Calculated properties

Cu2TeBr6 (space group R-3), -1.2% uniaxial strain along [1-100] by HSE06+D3 (remark: doubtful: the cell may not be fully relaxed) → a 6.790 Å, unit-cell edge length c 19.73 Å, ρ_calc 4.615 g/cm3, mean transverse normal strain -0.608 %
SrCaNBr (space group #186), at the lattice parameters of SrCaNI by r2SCAN+D4 → ε(0) 17
Lu2B2O4SeS (space group #8) by r2SCAN+D3(BJ) → me* 0.96 mₑ
ScAgCd2 intermetallic (space group #225) by rSCAN → atomic volume 20 Å^3/atom
rubidium silver silicide RbAgSi2 (space group #123) by r2SCAN meta-GGA → E_f 0.5 eV/atom
Rh2CuAl intermetallic (space group #123) by MACE-MPA-0 (machine-learned potential) → E_f -0.5 eV/atom
CsMg4PAs2 (space group #123) by vdW-DF-cx → elastic constant C13 12.64 GPa, elastic constant C33 45.66 GPa, elastic constant C44 15.30 GPa, Poisson's ratio (Voigt–Reuss–Hill average) 0.209, polycrystalline longitudinal elastic wave velocity vl 4.330 km/s, polycrystalline shear wave velocity 2.626 km/s
Ir2Rh intermetallic (space group #71) by r2SCAN meta-GGA (remark: without LO-TO splitting) → highest optical phonon frequency at Γ 188 cm⁻¹